First-principles data

Compound  Symmetry  System  Method  Remark  Result
monoclinic zirconium(IV) oxide  -  complex formed by gallium substituting for zirconium and magnesium substituting for zirconium  HSE06  the host may rearrange around Ga_Zr–Mg_Zr(0); the host may rearrange around Ga_Zr(+2); the host may rearrange around Mg_Zr(+2)  binding energy (positive if they attract) (Fermi level at the host's own trapped hole's level) 0.11 eV
antifluorite dipotassium hexachloroplatinate  -  vacant platinum site  HSE06  further charges may be stable  transition level above valence band (+2/0) 1.39 eV; transition level below conduction band (+2/0) 1.68 eV; transition level above valence band (0/-1) 2.36 eV; transition level below conduction band (0/-1) 0.70 eV; transition level above valence band (-1/-2) 2.71 eV; transition level below conduction band (-1/-2) 0.36 eV
Ca2SnO4  Pbam  -  r2SCAN with HSE06 band edges  -  p type limit above valence band 1.24 eV; n type limit below conduction band 0.17 eV
chromic anhydride (CrO₃)  Ama2  (010) surface plane, O-terminated, with O beneath, from the bulk band edges  r2SCAN+rVV10  -  electron affinity 6.48 eV
KSrCoH₆  F4̄3m  vacant hydrogen site  r2SCAN with HSE06 band edges  -  transition level above valence band (+1/0) 2.12 eV; transition level below conduction band (+1/0) 2.25 eV; transition level above valence band (0/-1) 4.31 eV; transition level below conduction band (0/-1) 0.07 eV
half-Heusler titanium nickel stannide(100) surface  F4̄3m  terminated by a half layer of Ni, with TiSn beneath  r²SCAN  -  work function 3.86 eV
Ti₂CoPd(102) surface  P4/mmm  Ti₂CoPd-terminated, with Ti₂CoPd beneath  r²SCAN  -  moment within spheres of topmost atoms (Co) 1.13 μB
β-silver aluminium oxide(010) surface  -  O-terminated, with AgAl beneath, from the bulk band edges  HSE06  -  electron affinity 4.83 eV
Sb₄O₄(SO₄)(OH)₂  Pca2₁  vacant hydrogen site, site 4a: 0.14 -0.02 0.11  HSE06  -  transition level above valence band (+1/-1) 1.34 eV; transition level below conduction band (+1/-1) 3.31 eV
chalcopyrite CuBS₂  -  vacant boron site, under the most favorable growth conditions for the defect  r2SCAN with HSE06 band edges  -  formation energy with Fermi level in mid gap 1.38 eV
VₓGe₁₋ₓO₂ (x = 0.875)  Pmma  randomly substituted solid solution  r2SCAN+U  The cell didn't keep the structure that is given, since the atoms of one kind of site moved 0.10 Å together, so its values are those of a distorted form  mean lengths of the given structures bonds (V–O) 1.93 Å; mean lengths of the given structures bonds (Ge–O) 1.90 Å
In₆IrO₁₂(101̄1) surface  R3̄  InO₂-terminated, with In beneath  r²SCAN  -  surface energy 1.21 J/m2
ScInO3  Pnma  (121) surface, ending in O over 3 O, from the bulk band edges  r²SCAN  -  ionization potential 6.73 eV
CrFe3Al2  Cmmm  (021) surface, ending in Fe over Al and, on the other side, ending in Al over Fe  r²SCAN  -  mean surface energy 2.40 J/m²; mean tensile surface stress averaged over directions 0.9 N/m
MgHg₂Se₃  Imm2  neodymium substituting for mercury, under the most favorable growth conditions for the defect  r2SCAN+rVV10 with HSE06 band edges  -  formation energy with Fermi level in mid gap 0.84 eV
Cr₂(PO₄)(P₂O₇)  C2/c  neutral vacant phosphorus site, in the phosphorus-rich limit, 4e position at fractional coordinates 0, 0.04, 0.25  r2SCAN+U  -  unrelaxed formation energy 13.72 eV; change of net moment -3 μB
IrSiS  P2₁/c  nitrogen substituting for sulfur  r2SCAN with HSE06 band edges  -  unpaired electrons (charge 0) 1; unpaired electrons (charge -1) 0.00
LiMg2Ga  Fm-3m  dilute Mn solute  r²SCAN  it replaces Mg  heat of solution at saturation 0.23 eV; change of volume -8.8 Å³ per solute atom; solute moment 4.0 μB
YBi(PO4)2  I-4m2  N on O's site, site 8i at 0.17 0 0.66  HSE06  -  transition level above valence band (+1/0) 0.96 eV; transition level below conduction band (+1/0) 5.29 eV; transition level above valence band (0/-1) 1.78 eV; transition level below conduction band (0/-1) 4.46 eV
zinc monoxide (ZnO)  -  complex formed by gallium substituting for zinc and a vacant zinc site  r²SCAN  -  transition level above valence band (+1/0) -0.14 eV; transition level above valence band (0/-1) 0.27 eV
CsCl-type GdCu(100) surface  -  terminated by a half layer of Cu, with Gd beneath  r²SCAN  -  work function 3.86 eV
double perovskite Ca₂ScSbO₆  -  silicon substituting for antimony  r2SCAN with HSE06 band edges  further charges may be stable  transition level above valence band (0/-1) 1.60 eV; transition level below conduction band (0/-1) 4.18 eV
La₂CuSbS₆(001) surface  P2₁/c  terminated by 2 S, with CuSb beneath  r²SCAN  -  work function 5.47 eV
α-quartz silicon(IV) oxide  P3₂21  complex formed by carbon substituting for silicon and a vacant silicon site  HSE06  C_Si–v_Si(-4) may not be converged; C_Si–v_Si can rearrange into a lower defect  net spin moment (charge -4) 0 μB
Li₂MgSi  P4̄3m  aluminum substituting for magnesium, on the 3c site with fractional coordinates (0, 0.5, 0.5)  HSE06  -  transition level above valence band (+1/0) 0.48 eV; transition level below conduction band (+1/0) 0.02 eV
V₂Te₉(010) surface  C2/c  terminated by 3 Te, with 2 Te beneath  r2SCAN+rVV10  -  tensile surface stress averaged over directions 0.0 N/m
AgCuAl₂S₄(001) surface  I4̄2m  terminated by Cu (out of AgCu), with 2 S beneath, from the bulk band edges  r²SCAN  -  electron affinity 3.24 eV
Mg2Pd3Sn  P-3m1  (11-20) surface, ending in Mg2Pd3Sn over Mg2Pd3Sn  r²SCAN  -  work function 4.33 eV
PtSe₂F  P1̄  -  r2SCAN+rVV10  -  layer electron affinity 5.71 eV; layer thickness between outermost nuclei 5.49 Å; layer spacing in the crystal 6.19 Å; shortest contact between layers 3.06 Å
TbRhO₃(010) surface  Pnma  terminated by a half layer of Rh, with O beneath, from the bulk band edges  r²SCAN  4f levels left out  ionization potential 6.00 eV
YWN₃  C2/c  vacant nitrogen site, Wyckoff position 8f (0.13, 0.24, 0.15)  r2SCAN with HSE06 band edges  further charges may be stable  unpaired electrons (charge +2) 1; unpaired electrons (charge +1) 0.00; unpaired electrons (charge 0) 1
Ti₂MnGa(100) surface  P4/mmm  terminated by a half layer of Ti, with MnGa beneath  r²SCAN  -  work function 3.55 eV